Relaxed structures from a DFT study of the gas-phase oxidative addition RuH2(PF3)3 + NH3 → RuH3(NH2)(PF3)3

They can include metastable forms and fragments. Learned potentials proposed many of the starting structures.

A free molecule (9 F, 5 H, 1 N, 3 P and 1 Ru atoms, triplet), relaxed in ωB97X-D3(BJ):
19
pbc="F F F"
Ru 0.041 0.103 -0.243
F -3.009 -1.107 -0.62
P -1.512 -1.266 -1.035
F -1.721 -1.324 -2.578
F -1.384 -2.808 -0.779
F -0.814 2.902 1.179
P -1.2 1.897 0.05
F -2.708 1.72 0.408
F -1.384 2.94 -1.098
F 2.935 1.556 -0.595
P 1.988 0.899 0.455
F 3.033 -0.079 1.096
F 2.056 2.021 1.54
H 0.17 0.863 -1.649
H 0.989 -0.709 -1.292
H -0.63 0.143 1.286
N 0.916 -2.239 1.11
H 0.435 -3.145 1.146
H 1.798 -2.367 1.62

The reactants' complex (9 F, 5 H, 1 N, 3 P and 1 Ru atoms, singlet), relaxed in ωB97X-D3(BJ):
19
pbc="F F F"
Ru -0.127 -0.38 0.19
F -3.084 0.913 0.185
P -1.94 0.331 1.08
F -2.804 -0.674 1.895
F -1.901 1.481 2.142
F -0.376 1.869 -2.239
P -0.509 0.356 -1.856
F 0.392 -0.229 -3.015
F -1.896 0.108 -2.53
F 1.149 1.598 2.477
P 1.209 1.197 0.969
F 2.765 0.932 0.886
F 1.219 2.649 0.382
H -1.07 -1.666 -0.169
H 0.021 -1.13 1.635
N 1.539 -1.664 -0.439
H 2.441 -1.34 -0.107
H 1.372 -2.58 -0.041
H 1.6 -1.77 -1.447
